SnSSe (Se-Sn-S from the bottom) on HfSe₂ bilayer as its top layer slides from the AbC AcB into the AbC BaC stacking, sites lettered from the bottom, anions in capitals, strained to a common lattice; r2SCAN+rVV10 (remark: not checked against measurements); interlayer binding energy (in AbC AcB stacking): 16.79 meV/Å²; sliding barrier (out of AbC AcB stacking): 20.04 meV per unit cell; sliding barrier per area (out of AbC AcB stacking): 1.652 meV/Å²; sliding barrier (out of AbC BaC stacking): 8.35 meV per unit cell; peak interlayer shear stress (out of AbC AcB stacking): 352 MPa
HfSSe/ZrS₂ heterobilayer (HfSSe on top, ordered Se-Hf-S from the bottom) under interlayer sliding from AbC AbC to AbC BcA stacking, sites lettered from the bottom, anions in capitals, strained to a common lattice; r2SCAN+rVV10 (remark: not checked against measurements); interlayer binding energy (in AbC AbC stacking): 17.36 meV/Å²; sliding barrier (out of AbC AbC stacking): 26.38 meV per unit cell; sliding barrier per area (out of AbC AbC stacking): 2.247 meV/Å²; sliding barrier (out of AbC BcA stacking): 4.21 meV per unit cell; peak interlayer shear stress (out of AbC AbC stacking): 436 MPa
a bilayer of HfSSe (S-Hf-Se from the bottom) on HfS2 sliding from AbC AcB to AbC BaC stacking, sites lettered from the bottom, anions in capitals, strained to a common lattice; r2SCAN+rVV10 (remark: not checked against measurements); interlayer binding energy (in AbC BaC stacking): 16.23 meV/Å²; sliding barrier (out of AbC BaC stacking): 12.56 meV per unit cell; sliding barrier per area (out of AbC BaC stacking): 1.085 meV/Å²; sliding barrier (out of AbC AcB stacking): 11.56 meV per unit cell; peak interlayer shear stress (out of AbC BaC stacking): 255 MPa
3-layer stack of α-In2Se3-type In2S3 (fourfold side down) in AbBcA BcCaB CaAbC stacking, sites lettered from the bottom, anions in capitals; r2SCAN+rVV10 (remark: not checked against measurements; rough, as the gap is nearly or fully closed); interlayer binding energy (per interface): 16.71 meV/Å²; electrostatic potential step (vacuum above minus below): -3476.4 mV; out-of-plane 2D polarization (positive upward): -30.781 pC/m
6L MoS₂ (AbA/CaC/AbA/BcB/AbA/BcB), sites lettered from the bottom, anions in capitals; optB86b-vdW (remark: not checked against measurements; this method probably binds layers somewhat too strongly); interlayer binding energy (per interface): 25.23 meV/Å²
parallel bilayer of GaSe-type InS on ZrSe2 sliding from AbC AbbA to AbC BccB stacking, sites lettered from the bottom, anions in capitals, strained to a common lattice; optB86b-vdW (remark: not checked against measurements; sensitive to the choice of valence shells); interlayer binding energy (in AbC AbbA stacking): 20.85 meV/Å²; sliding barrier (out of AbC AbbA stacking): 27.62 meV per unit cell; sliding barrier per area (out of AbC AbbA stacking): 2.192 meV/Å²; sliding barrier (out of AbC BccB stacking): 7.12 meV per unit cell; peak interlayer shear stress (out of AbC AbbA stacking): 434 MPa
bilayer of SnSSe (S-Sn-Se from the bottom) sliding from AbC AcB to AbC BaC stacking, sites lettered from the bottom, anions in capitals; optB86b-vdW (remark: not checked against measurements; sensitive to the choice of valence shells); interlayer binding energy (in AbC BaC stacking): 20.91 meV/Å²; sliding barrier (out of AbC BaC stacking): 26.68 meV per unit cell; sliding barrier per area (out of AbC BaC stacking): 2.190 meV/Å²; sliding barrier (out of AbC AcB stacking): 16.62 meV per unit cell; peak interlayer shear stress (out of AbC BaC stacking): 488 MPa
a parallel bilayer of PtS2 sliding from AbC AbC to AbC BcA stacking, sites lettered from the bottom, anions in capitals; rev-vdW-DF2 (remark: not checked against measurements; this method probably binds layers somewhat too strongly); interlayer binding energy (in AbC AbC stacking): 22.72 meV/Å²; sliding barrier (out of AbC AbC stacking): 55.42 meV per unit cell; sliding barrier per area (out of AbC AbC stacking): 5.088 meV/Å²; sliding barrier (out of AbC BcA stacking): 7.81 meV per unit cell
5-layer stack of BN in Ab Ca Bc Cb Bc stacking, sites lettered from the bottom, anions in capitals; rev-vdW-DF2 (remark: not checked against measurements; this method probably binds layers somewhat too strongly); interlayer binding energy (per interface): 21.25 meV/Å²
6L WS₂ (AbA/CaC/AbA/BcB/AbA/BcB), sites lettered from the bottom, anions in capitals; optB86b-vdW (remark: not checked against measurements; this method probably binds layers somewhat too strongly); interlayer binding energy (per interface): 25.13 meV/Å²
6L WSe₂ with layer sequence AbA–BcB–AbA–CaC–BcB–CaC (bottom to top), sites lettered from the bottom, anions in capitals; optB86b-vdW (remark: not checked against measurements; sensitive to the choice of valence shells); interlayer binding energy (per interface): 24.85 meV/Å²
WSe₂/MoSe₂/WSe₂ trilayer with AbA BcB CaC stacking (bottom to top), sites lettered from the bottom, anions in capitals, strained to a common lattice; rev-vdW-DF2 (remark: not checked against measurements; sensitive to the choice of valence shells); interlayer binding energy (per interface): 22.54 meV/Å²
MoSSe bilayer on the AbA BcB-to-AbA CaC sliding path, upper layer Se-Mo-S and lower layer S-Mo-Se (bottom to top), at -4% biaxial strain, sites lettered from the bottom, anions in capitals; rev-vdW-DF2 (remark: not checked against measurements; sensitive to the choice of valence shells); interlayer binding energy: 23.05 meV/Å²; sliding barrier: 12.30 meV per unit cell; sliding barrier per area: 1.479 meV/Å²; peak interlayer shear stress: 417 MPa
4-layer stack of WSi2N4 in AbBcBbA BcCaCcB CaAbAaC AbBcBbA stacking, sites lettered from the bottom, anions in capitals; rev-vdW-DF2 (remark: not checked against measurements; this method probably binds layers somewhat too strongly); interlayer binding energy (per interface): 23.63 meV/Å²
4L GaSe (AbbA/BccB/AbbA/BaaB), sites lettered from the bottom, anions in capitals; rev-vdW-DF2 (remark: not checked against measurements; sensitive to the choice of valence shells); interlayer binding energy (per interface): 15.59 meV/Å²